Relaxed structures from a DFT study of Ag on W's site at the ⟨100⟩ edge dislocation in W (Im-3m)

They can include metastable forms and reference structures, such as a clean host or a free molecule. Learned potentials proposed many of the starting structures, and made any amorphous part.

The defect in the dipole's cell (AgW587), relaxed in PBEsol with the first 382 atoms held:
588
Lattice="33.445 0 0 0.0809 31.2054 2.2307 0 0 8.9226" pbc="T T T"
W 15.821 0.064 2.232
W 12.425 0.322 2.232
W 24.232 1.835 2.231
W 20.968 1.888 2.232
W 27.504 1.912 2.231
W 30.802 2.045 2.232
W 17.658 2.068 2.232
W 0.664 2.185 2.232
W 3.999 2.333 2.232
W 14.274 2.309 2.232
W 7.396 2.539 2.232
W 10.779 2.627 2.232
W 22.636 4.068 2.231
W 25.859 4.076 2.231
W 19.402 4.161 2.232
W 29.096 4.163 2.231
W 16.137 4.323 2.232
W 32.348 4.284 2.231
W 2.171 4.414 2.232
W 12.809 4.541 2.233
W 5.481 4.56 2.232
W 8.957 4.834 2.232
W 21.084 6.326 2.231
W 24.266 6.288 2.231
W 27.449 6.329 2.231
W 17.896 6.437 2.232
W 30.641 6.422 2.231
W 0.392 6.541 2.232
W 14.69 6.59 2.232
W 3.595 6.667 2.232
W 11.393 6.681 2.233
W 6.807 6.814 2.232
W 22.718 8.534 2.231
W 25.854 8.534 2.232
W 19.59 8.608 2.232
W 28.993 8.598 2.231
W 16.487 8.743 2.232
W 32.126 8.707 2.232
W 1.792 8.837 2.232
W 13.454 8.913 2.232
W 4.85 8.987 2.232
W 7.802 9.185 2.233
W 10.563 9.183 2.232
W 21.205 10.814 2.231
W 24.3 10.77 2.231
W 27.401 10.803 2.231
W 18.135 10.932 2.232
W 30.495 10.9 2.231
W 0.12 11.032 2.232
W 15.109 11.109 2.232
W 3.159 11.185 2.232
W 12.132 11.34 2.232
W 6.156 11.366 2.233
W 9.147 11.52 2.232
W 22.769 13.034 2.231
W 25.846 13.027 2.231
W 19.71 13.134 2.232
W 28.918 13.105 2.231
W 31.969 13.237 2.232
W 16.683 13.304 2.232
W 13.679 13.516 2.232
W 21.245 15.331 2.231
W 24.306 15.262 2.231
W 27.367 15.314 2.231
W 30.408 15.446 2.232
W 18.22 15.505 2.232
W 15.21 15.702 2.232
W 22.773 17.513 2.232
W 25.827 17.508 2.231
W 28.854 17.647 2.232
W 19.751 17.691 2.232
W 16.747 17.902 2.232
W 24.283 19.686 2.232
W 27.274 19.84 2.231
W 21.297 19.866 2.232
W 18.321 20.097 2.232
W 22.867 22.024 2.232
W 25.628 22.022 2.231
W 19.975 22.294 2.232
W 16.943 22.464 2.232
W 26.622 24.393 2.232
W 22.036 24.525 2.231
W 18.74 24.617 2.232
W 24.471 26.372 2.232
W 27.949 26.646 2.232
W 20.621 26.665 2.232
W 17.293 26.883 2.232
W 22.651 28.58 2.232
W 26.033 28.667 2.232
W 19.156 28.898 2.232
W 29.43 28.874 2.232
W 15.771 29.138 2.232
W 24.314 30.817 2.231
W 21.004 30.885 2.232
W 27.634 30.936 2.232
W 17.608 31.142 2.232
W 30.98 31.095 2.232
W 14.101 0.205 4.463
W 22.601 1.844 4.462
W 25.863 1.861 4.462
W 19.317 1.969 4.462
W 29.15 1.976 4.462
W 32.454 2.115 4.462
W 15.971 2.182 4.463
W 2.324 2.257 4.463
W 5.684 2.424 4.463
W 12.457 2.529 4.462
W 9.075 2.605 4.463
W 21.022 4.102 4.462
W 24.245 4.059 4.462
W 27.475 4.113 4.462
W 17.77 4.238 4.462
W 30.719 4.221 4.462
W 0.532 4.348 4.462
W 14.488 4.428 4.463
W 3.808 4.481 4.462
W 7.179 4.674 4.463
W 10.594 4.912 4.462
W 22.674 6.297 4.462
W 25.855 6.3 4.462
W 19.489 6.374 4.462
W 29.042 6.37 4.462
W 16.29 6.512 4.463
W 32.237 6.48 4.462
W 1.988 6.603 4.462
W 5.187 6.731 4.463
W 13.061 6.655 4.463
W 8.479 6.904 4.462
W 24.284 8.525 4.462
W 21.151 8.563 4.462
W 27.423 8.559 4.462
W 30.56 8.65 4.462
W 18.032 8.67 4.462
W 0.24 8.77 4.463
W 14.951 8.826 4.463
W 3.329 8.908 4.463
W 11.968 9.009 4.462
W 6.335 9.067 4.464
W 9.197 9.36 4.463
W 22.75 10.782 4.462
W 25.85 10.777 4.462
W 28.95 10.845 4.462
W 19.666 10.865 4.462
W 16.614 11.014 4.463
W 32.033 10.962 4.462
W 1.644 11.107 4.463
W 13.614 11.212 4.463
W 4.661 11.273 4.463
W 7.637 11.475 4.463
W 10.658 11.481 4.463
W 24.307 13.019 4.462
W 21.236 13.073 4.462
W 27.384 13.057 4.462
W 18.192 13.211 4.462
W 30.446 13.166 4.462
W 0.043 13.313 4.463
W 15.179 13.408 4.463
W 12.176 13.619 4.463
W 22.773 15.28 4.462
W 25.84 15.273 4.462
W 19.729 15.409 4.462
W 28.889 15.375 4.462
W 16.715 15.603 4.463
W 24.299 17.484 4.462
W 21.254 17.587 4.462
W 27.344 17.567 4.462
W 18.251 17.799 4.463
W 22.772 19.725 4.462
W 25.793 19.731 4.462
W 28.769 19.934 4.463
W 19.815 19.994 4.463
W 16.815 20.193 4.462
W 24.233 21.846 4.462
W 27.095 22.14 4.462
W 21.462 22.197 4.463
W 18.479 22.38 4.463
W 24.951 24.303 4.463
W 28.242 24.476 4.462
W 20.368 24.551 4.462
W 17.139 24.695 4.463
W 22.834 26.295 4.463
W 26.25 26.533 4.463
W 18.942 26.778 4.462
W 24.354 28.601 4.462
W 20.972 28.678 4.463
W 27.746 28.783 4.462
W 17.459 29.025 4.463
W 22.663 30.819 4.462
W 25.969 30.86 4.463
W 19.329 31.001 4.462
W 29.31 31.017 4.463
W 15.821 0.064 6.694
W 12.425 0.322 6.694
W 24.232 1.835 6.693
W 20.968 1.888 6.693
W 27.504 1.912 6.693
W 30.802 2.045 6.693
W 17.658 2.068 6.693
W 0.664 2.185 6.693
W 3.999 2.333 6.693
W 14.274 2.309 6.694
W 7.396 2.539 6.694
W 10.779 2.627 6.694
W 22.636 4.068 6.693
W 25.859 4.076 6.693
W 19.402 4.161 6.693
W 29.096 4.163 6.693
W 16.137 4.323 6.693
W 32.348 4.284 6.693
W 2.171 4.414 6.693
W 12.809 4.541 6.694
W 5.481 4.56 6.694
W 8.957 4.834 6.694
W 21.084 6.326 6.693
W 24.266 6.288 6.693
W 27.449 6.329 6.693
W 17.896 6.437 6.693
W 30.641 6.422 6.693
W 0.392 6.541 6.693
W 14.69 6.59 6.693
W 3.595 6.667 6.693
W 11.393 6.681 6.694
W 6.807 6.814 6.693
W 22.718 8.534 6.693
W 25.854 8.534 6.693
W 19.59 8.608 6.693
W 28.993 8.598 6.693
W 16.487 8.743 6.693
W 32.126 8.707 6.693
W 1.792 8.837 6.693
W 13.454 8.913 6.693
W 4.85 8.987 6.694
W 7.802 9.185 6.694
W 10.563 9.183 6.694
W 21.205 10.814 6.693
W 24.3 10.77 6.692
W 27.401 10.803 6.693
W 18.135 10.932 6.693
W 30.495 10.9 6.693
W 0.12 11.032 6.693
W 15.109 11.109 6.693
W 3.159 11.185 6.693
W 12.132 11.34 6.693
W 6.156 11.366 6.694
W 9.147 11.52 6.694
W 22.769 13.034 6.693
W 25.846 13.027 6.693
W 19.71 13.134 6.693
W 28.918 13.105 6.693
W 31.969 13.237 6.693
W 16.683 13.304 6.693
W 13.679 13.516 6.694
W 21.245 15.331 6.693
W 24.306 15.262 6.693
W 27.367 15.314 6.692
W 30.408 15.446 6.693
W 18.22 15.505 6.693
W 15.21 15.702 6.693
W 22.773 17.513 6.693
W 25.827 17.508 6.693
W 28.854 17.647 6.693
W 19.751 17.691 6.693
W 16.747 17.902 6.693
W 24.283 19.686 6.693
W 27.274 19.84 6.693
W 21.297 19.866 6.693
W 18.321 20.097 6.693
W 22.867 22.024 6.693
W 25.628 22.022 6.692
W 19.975 22.294 6.693
W 16.943 22.464 6.693
W 26.622 24.393 6.693
W 22.036 24.525 6.692
W 18.74 24.617 6.693
W 24.471 26.372 6.693
W 27.949 26.646 6.693
W 20.621 26.665 6.693
W 17.293 26.883 6.693
W 22.651 28.58 6.693
W 26.033 28.667 6.693
W 19.156 28.898 6.693
W 29.43 28.874 6.694
W 15.771 29.138 6.694
W 24.314 30.817 6.693
W 21.004 30.885 6.693
W 27.634 30.936 6.693
W 17.608 31.142 6.693
W 30.98 31.095 6.693
W 14.101 0.205 8.925
W 22.601 1.844 8.924
W 25.863 1.861 8.924
W 19.317 1.969 8.924
W 29.15 1.976 8.924
W 32.454 2.115 8.924
W 15.971 2.182 8.924
W 2.324 2.257 8.924
W 5.684 2.424 8.925
W 12.457 2.529 8.924
W 9.075 2.605 8.925
W 21.022 4.102 8.924
W 24.245 4.059 8.924
W 27.475 4.113 8.924
W 17.77 4.238 8.924
W 30.719 4.221 8.924
W 0.532 4.348 8.924
W 14.488 4.428 8.925
W 3.808 4.481 8.924
W 7.179 4.674 8.924
W 10.594 4.912 8.924
W 22.674 6.297 8.924
W 25.855 6.3 8.924
W 19.489 6.374 8.924
W 29.042 6.37 8.923
W 16.29 6.512 8.924
W 32.237 6.48 8.924
W 1.988 6.603 8.924
W 5.187 6.731 8.925
W 13.061 6.655 8.925
W 8.479 6.904 8.924
W 24.284 8.525 8.924
W 21.151 8.563 8.924
W 27.423 8.559 8.924
W 30.56 8.65 8.924
W 18.032 8.67 8.924
W 0.24 8.77 8.924
W 14.951 8.826 8.924
W 3.329 8.908 8.924
W 11.968 9.009 8.924
W 6.335 9.067 8.925
W 9.196 9.36 8.925
W 22.75 10.782 8.924
W 25.85 10.777 8.924
W 28.95 10.845 8.924
W 19.666 10.865 8.924
W 16.614 11.014 8.925
W 32.033 10.962 8.924
W 1.644 11.107 8.925
W 13.614 11.212 8.924
W 4.661 11.273 8.925
W 7.637 11.475 8.925
W 10.658 11.481 8.925
W 24.307 13.019 8.924
W 21.236 13.073 8.924
W 27.384 13.057 8.924
W 18.192 13.211 8.924
W 30.446 13.166 8.924
W 0.043 13.313 8.925
W 15.179 13.408 8.924
W 12.176 13.619 8.925
W 22.773 15.28 8.924
W 25.84 15.273 8.924
W 19.729 15.409 8.924
W 28.889 15.375 8.924
W 16.715 15.603 8.924
W 24.299 17.484 8.923
W 21.254 17.587 8.923
W 27.344 17.567 8.923
W 18.251 17.799 8.923
W 22.772 19.725 8.923
W 25.793 19.731 8.923
W 28.769 19.934 8.923
W 19.815 19.994 8.923
W 16.815 20.193 8.923
W 24.233 21.846 8.923
W 27.095 22.14 8.923
W 21.462 22.197 8.924
W 18.479 22.38 8.923
W 24.951 24.303 8.924
W 28.242 24.476 8.923
W 20.368 24.551 8.923
W 17.139 24.695 8.923
W 22.834 26.295 8.924
W 26.25 26.533 8.923
W 18.942 26.778 8.923
W 24.354 28.601 8.923
W 20.972 28.678 8.924
W 27.746 28.783 8.923
W 17.459 29.025 8.923
W 22.663 30.819 8.923
W 25.969 30.86 8.923
W 19.329 31.001 8.923
W 29.31 31.017 8.923
W 2.449 0.114 2.232
W 5.795 0.27 2.232
W 9.116 0.391 2.233
W 1.558 13.393 2.232
W 4.576 13.559 2.233
W 7.603 13.698 2.233
W 10.657 13.694 2.232
W 33.436 15.603 2.231
W 3.021 15.759 2.233
W 6.062 15.892 2.231
W 9.125 15.943 2.233
W 12.185 15.875 2.232
W 31.872 17.814 2.232
W 1.46 17.97 2.232
W 4.513 18.096 2.23
W 13.719 18.073 2.232
W 7.582 18.174 2.229
W 10.66 18.174 2.232
W 30.27 20.022 2.231
W 33.309 20.175 2.233
W 2.933 20.304 2.231
W 15.295 20.275 2.231
W 6.028 20.42 2.248
W 9.131 20.435 2.231
W 12.225 20.393 2.234
W 28.579 22.219 2.233
W 31.636 22.37 2.231
W 1.298 22.499 2.235
W 4.413 22.609 2.193
W 13.841 22.599 2.231
W 7.597 22.674 2.193
W 10.717 22.673 2.236
W 29.833 24.541 2.231
W 33.036 24.666 2.233
W 2.784 24.786 2.23
W 15.534 24.769 2.231
W 9.167 24.921 2.231
W 12.347 24.88 2.233
W 31.258 26.793 2.232
W 1.082 26.922 2.231
W 4.334 27.05 2.228
W 14.027 27.046 2.232
W 7.571 27.137 2.229
W 10.793 27.138 2.231
W 32.763 29.023 2.231
W 2.626 29.163 2.233
W 5.925 29.295 2.23
W 12.463 29.32 2.232
W 9.198 29.372 2.233
W 5.98 24.86 2.253
W 0.782 0.037 4.463
W 4.119 0.19 4.462
W 7.46 0.346 4.462
W 10.766 0.388 4.463
W 3.068 13.474 4.463
W 6.086 13.639 4.463
W 9.131 13.721 4.463
W 31.922 15.524 4.463
W 1.506 15.682 4.463
W 4.541 15.831 4.463
W 13.701 15.798 4.463
W 7.59 15.933 4.463
W 10.658 15.925 4.463
W 30.362 17.733 4.462
W 33.386 17.893 4.462
W 2.98 18.032 4.463
W 15.238 17.996 4.462
W 6.045 18.142 4.463
W 12.194 18.132 4.463
W 9.127 18.18 4.463
W 31.785 20.101 4.462
W 1.395 20.242 4.463
W 4.464 20.327 4.463
W 13.764 20.343 4.462
W 7.597 20.393 4.463
W 10.681 20.423 4.463
W 30.103 22.298 4.462
W 33.201 22.437 4.462
W 15.396 22.537 4.463
W 2.902 22.557 4.463
W 12.267 22.643 4.463
Ag 6.005 22.661 4.463
W 9.111 22.679 4.463
W 31.44 24.603 4.463
W 1.188 24.727 4.463
W 13.94 24.833 4.462
W 4.356 24.876 4.464
W 7.6 24.944 4.463
W 10.759 24.91 4.463
W 29.621 26.726 4.462
W 32.897 26.86 4.463
W 2.702 26.993 4.463
W 15.659 26.969 4.463
W 5.955 27.099 4.463
W 12.408 27.106 4.463
W 9.191 27.156 4.463
W 31.105 28.95 4.462
W 0.973 29.094 4.463
W 4.279 29.231 4.462
W 14.112 29.237 4.463
W 7.565 29.346 4.463
W 10.83 29.366 4.463
W 32.647 31.17 4.462
W 2.45 0.111 6.693
W 5.795 0.271 6.694
W 9.114 0.389 6.694
W 1.558 13.392 6.694
W 4.576 13.559 6.693
W 7.603 13.698 6.694
W 10.657 13.694 6.694
W 33.436 15.603 6.694
W 3.021 15.759 6.693
W 6.063 15.892 6.695
W 9.125 15.943 6.693
W 12.185 15.874 6.694
W 31.872 17.814 6.693
W 1.461 17.97 6.694
W 4.513 18.096 6.697
W 13.719 18.073 6.693
W 7.582 18.174 6.697
W 10.66 18.174 6.694
W 30.27 20.022 6.693
W 33.309 20.175 6.692
W 2.934 20.304 6.695
W 15.295 20.275 6.694
W 6.028 20.42 6.678
W 9.131 20.435 6.695
W 12.225 20.393 6.692
W 28.579 22.219 6.692
W 31.636 22.37 6.694
W 1.298 22.499 6.69
W 4.414 22.608 6.733
W 13.84 22.599 6.694
W 7.597 22.674 6.732
W 10.717 22.673 6.69
W 29.833 24.541 6.694
W 33.036 24.666 6.692
W 2.784 24.786 6.696
W 15.534 24.769 6.694
W 5.98 24.859 6.673
W 9.168 24.922 6.695
W 12.346 24.88 6.693
W 31.258 26.793 6.693
W 1.082 26.922 6.695
W 4.333 27.05 6.698
W 14.027 27.046 6.693
W 7.57 27.136 6.697
W 10.793 27.138 6.694
W 32.763 29.023 6.694
W 2.626 29.163 6.693
W 5.925 29.295 6.696
W 12.463 29.32 6.694
W 9.198 29.372 6.693
W 0.783 0.037 8.923
W 4.119 0.19 8.924
W 7.46 0.346 8.925
W 10.766 0.388 8.924
W 3.068 13.475 8.924
W 6.086 13.638 8.925
W 9.13 13.723 8.925
W 31.923 15.523 8.924
W 1.506 15.683 8.924
W 4.54 15.83 8.924
W 13.7 15.797 8.924
W 7.59 15.932 8.924
W 10.657 15.927 8.924
W 30.361 17.732 8.924
W 33.386 17.894 8.924
W 2.984 18.038 8.924
W 15.238 17.995 8.924
W 12.194 18.134 8.924
W 6.046 18.16 8.925
W 9.122 18.187 8.924
W 31.786 20.1 8.924
W 1.397 20.244 8.924
W 13.762 20.342 8.924
W 4.48 20.352 8.924
W 7.578 20.421 8.924
W 10.678 20.425 8.924
W 30.101 22.299 8.924
W 33.189 22.437 8.924
W 15.397 22.537 8.924
W 2.859 22.556 8.925
W 6.006 22.647 8.924
W 12.279 22.644 8.924
W 9.155 22.682 8.924
W 31.442 24.604 8.924
W 1.193 24.726 8.924
W 4.388 24.846 8.924
W 13.939 24.834 8.924
W 7.572 24.916 8.924
W 10.754 24.91 8.924
W 29.621 26.726 8.924
W 32.897 26.859 8.924
W 2.711 26.987 8.924
W 15.66 26.969 8.924
W 5.955 27.082 8.924
W 9.184 27.149 8.924
W 12.408 27.105 8.924
W 31.104 28.95 8.924
W 0.974 29.091 8.924
W 4.279 29.234 8.924
W 14.112 29.238 8.924
W 7.566 29.348 8.924
W 10.829 29.364 8.924
W 32.647 31.171 8.924

The defect in the perfect supercell (AgW251), relaxed in PBEsol with the first 46 atoms held:
252
Lattice="22.0824 0 0 11.0412 20.0759 0 0 0 8.9226" pbc="T T T"
W 11.041 2.231 0
W 11.041 6.692 0
W 6.309 8.923 0
W 9.464 8.923 0
W 12.619 8.923 0
W 15.773 8.923 0
W 20.505 11.153 0
W 23.66 11.153 0
W 22.082 13.384 0
W 22.082 17.845 0
W 11.041 0 2.231
W 11.041 4.461 2.231
W 9.464 6.692 2.231
W 12.619 6.692 2.231
W 7.887 8.923 2.231
W 11.041 8.923 2.231
W 14.196 8.923 2.231
W 18.928 11.153 2.231
W 22.082 11.153 2.231
W 25.237 11.153 2.231
W 20.505 13.384 2.231
W 23.66 13.384 2.231
W 22.082 15.615 2.231
W 11.041 2.231 4.461
W 11.041 6.692 4.461
W 6.309 8.923 4.461
W 9.464 8.923 4.461
W 12.619 8.923 4.461
W 15.773 8.923 4.461
W 20.505 11.153 4.461
W 23.66 11.153 4.461
W 22.082 13.384 4.461
W 22.082 17.845 4.461
W 11.041 0 6.692
W 11.041 4.461 6.692
W 9.464 6.692 6.692
W 12.619 6.692 6.692
W 7.887 8.923 6.692
W 11.041 8.923 6.692
W 14.196 8.923 6.692
W 18.928 11.153 6.692
W 22.082 11.153 6.692
W 25.237 11.153 6.692
W 20.505 13.384 6.692
W 23.66 13.384 6.692
W 22.082 15.615 6.692
W 12.619 0 0.001
W 15.781 0 0.001
W 18.955 0 0.001
W 4.737 2.232 0.001
W 7.887 2.23 0
W 14.195 2.23 0
W 17.347 2.231 -0.001
W 1.602 2.269 0.002
W 3.16 4.469 -0.001
W 6.31 4.464 0
W 9.464 4.462 0
W 12.619 4.461 0
W 15.773 4.463 0
W 18.923 4.469 0
W 22.082 4.466 0
W 4.733 6.694 0.001
W 7.887 6.692 0
W 14.196 6.692 0
W 17.349 6.694 0
W 20.505 6.691 0
W 23.658 6.691 0
W 18.927 8.924 -0.001
W 22.082 8.923 0
W 25.238 8.924 0
W 7.886 11.153 0
W 11.041 11.153 0
W 14.196 11.152 0
W 17.35 11.153 0
W 26.815 11.154 0.001
W 9.466 13.385 0
W 12.619 13.385 0
W 15.775 13.382 0
W 18.928 13.384 0
W 25.237 13.384 0
W 28.391 13.382 -0.001
W 11.042 15.61 -0.001
W 14.201 15.607 -0.001
W 17.35 15.613 -0.001
W 20.504 15.615 0
W 23.659 15.615 0
W 26.814 15.613 0
W 29.964 15.608 0
W 12.644 17.812 0.001
W 15.777 17.846 0
W 18.928 17.846 0
W 25.236 17.846 0
W 4.738 0 2.227
W 7.888 0 2.231
W 14.194 0 2.232
W 17.343 0 2.228
W 3.159 2.233 2.232
W 6.311 2.231 2.229
W 9.464 2.231 2.231
W 12.618 2.231 2.231
W 15.772 2.231 2.23
W 18.925 2.233 2.233
W 22.082 2.213 2.211
W 4.732 4.462 2.231
W 7.887 4.462 2.231
W 14.196 4.461 2.23
W 17.351 4.461 2.231
W 20.505 4.465 2.235
W 23.659 4.466 2.235
W 6.31 6.694 2.231
W 15.772 6.693 2.231
W 18.926 6.693 2.229
W 22.081 6.692 2.232
W 25.238 6.693 2.229
W 17.351 8.922 2.231
W 20.505 8.922 2.23
W 23.659 8.922 2.23
W 26.814 8.924 2.232
W 6.31 11.154 2.231
W 9.465 11.154 2.23
W 12.619 11.155 2.23
W 15.773 11.154 2.231
W 7.886 13.384 2.23
W 11.042 13.384 2.232
W 14.197 13.384 2.229
W 17.351 13.383 2.231
W 26.814 13.383 2.232
W 9.465 15.611 2.234
W 12.618 15.613 2.234
W 15.773 15.615 2.231
W 18.928 15.614 2.231
W 25.237 15.615 2.23
W 28.391 15.616 2.231
W 14.2 17.844 2.232
W 17.352 17.845 2.229
W 20.505 17.845 2.23
W 23.659 17.845 2.231
W 26.813 17.846 2.23
W 29.966 17.843 2.232
W 11.041 17.865 2.21
W 1.601 0.001 2.266
W 20.48 0.001 2.27
W 0 0 4.461
W 3.165 0 4.461
W 6.309 0 4.46
W 9.463 0 4.461
W 12.619 0 4.462
W 15.773 0.001 4.462
W 18.918 0 4.461
W 1.576 2.239 4.461
W 4.731 2.231 4.46
W 7.886 2.232 4.462
W 14.196 2.231 4.461
W 17.352 2.231 4.462
W 20.507 2.238 4.462
W 3.154 4.463 4.461
W 6.31 4.462 4.461
W 9.464 4.462 4.461
W 12.618 4.462 4.462
W 15.772 4.462 4.462
W 18.928 4.463 4.462
W 22.082 4.451 4.462
W 4.732 6.692 4.462
W 7.887 6.693 4.462
W 14.196 6.692 4.461
W 17.35 6.691 4.461
W 20.504 6.693 4.461
W 23.66 6.694 4.461
W 18.928 8.922 4.462
W 22.082 8.924 4.461
W 25.237 8.922 4.461
W 7.887 11.155 4.462
W 11.042 11.153 4.461
W 14.195 11.154 4.461
W 17.35 11.153 4.461
W 26.815 11.154 4.462
W 9.464 13.383 4.461
W 12.619 13.384 4.461
W 15.774 13.385 4.461
W 18.928 13.384 4.461
W 25.237 13.384 4.461
W 28.392 13.384 4.461
W 11.042 15.626 4.461
W 14.195 15.614 4.461
W 17.351 15.614 4.461
W 20.505 15.614 4.461
W 23.659 15.614 4.462
W 26.814 15.614 4.462
W 29.97 15.614 4.461
W 12.617 17.839 4.46
W 15.772 17.846 4.46
W 18.927 17.845 4.461
W 25.238 17.845 4.461
W 28.393 17.846 4.462
W 31.547 17.837 4.461
W 1.603 0 6.652
W 4.739 0.001 6.694
W 7.888 0 6.69
W 14.194 0 6.692
W 17.344 0 6.695
W 20.481 0 6.655
W 3.158 2.233 6.69
W 6.311 2.231 6.693
W 9.464 2.231 6.692
W 12.618 2.231 6.692
W 15.771 2.232 6.694
W 18.924 2.233 6.69
W 22.084 2.212 6.712
W 4.732 4.461 6.691
W 7.887 4.462 6.692
W 14.196 4.462 6.692
W 17.351 4.461 6.692
W 20.506 4.463 6.689
W 23.659 4.466 6.688
W 6.31 6.693 6.692
W 15.772 6.693 6.692
W 18.927 6.693 6.693
W 22.082 6.692 6.69
W 25.238 6.693 6.693
W 17.351 8.922 6.691
W 20.505 8.922 6.692
W 23.659 8.922 6.693
W 26.814 8.923 6.693
W 6.31 11.153 6.691
W 9.464 11.154 6.692
W 12.619 11.154 6.692
W 15.772 11.154 6.691
W 7.886 13.384 6.693
W 11.042 13.384 6.69
W 14.197 13.383 6.693
W 17.351 13.383 6.692
W 26.813 13.383 6.692
W 9.465 15.61 6.688
W 12.619 15.612 6.688
W 15.773 15.616 6.691
W 18.927 15.615 6.693
W 25.237 15.614 6.692
W 28.392 15.615 6.691
W 14.199 17.843 6.689
W 17.351 17.845 6.692
W 20.505 17.845 6.692
W 23.659 17.846 6.692
W 26.813 17.845 6.694
W 29.965 17.843 6.69
W 11.042 17.864 6.711
Ag 0 0 8.921
W 3.128 0.001 8.921
W 6.301 0 8.921
W 9.463 0 8.921
W 20.48 2.265 8.921
W 28.387 17.845 8.922
W 31.521 17.807 8.92
